DFT results

* amorphous InGaZnO4 (cooled at 3 K/ps), In atom (bonded to 6 O; to 5 O without the defect; 2.66 Å from the defect) at interstitial H (charge +1; as a hydroxyl; nearest metals Zn at 2.3 Å, In at 2.7 Å, In at 2.7 Å, In at 2.8 Å and Zn at 3.0 Å): r²SCAN (remark: such values missed their lab check, which had only other elements; a learned potential made the glass) quadrupole coupling C_Q of ¹¹⁵In 171 MHz, field-gradient asymmetry η 0.78